{"formula": "InGaZnO₄ (amorphous, low density, 4.75 g/cm³)", "case": "O atom (neighbours Ga at 1.85 Å (which has 4 O), Zn at 2.00 Å (4 O), In at 2.11 Å (5 O)), defect-free, quenched sample 1, 1 eV broadening, energy scale calibrated to ZnO's measured peak", "xc": "LAK with a full core hole on r²SCAN geometries", "remark": "such values missed their lab check; a learned potential made the glass", "rising-edge energy at 0.25 Mb in the O K-edge absorption spectrum [eV]": 531.47, "normalized first moment of the O K-edge XAS spectrum over 528–548 eV [eV]": 538.35, "O K-edge XANES peak energy (peak 1 of 3) [eV]": 533.8, "energy of the 2nd of 3 peaks in the O K-edge XANES [eV]": 536.6, "energy of the 3rd of 3 absorption maxima at the oxygen K edge [eV]": 538.9}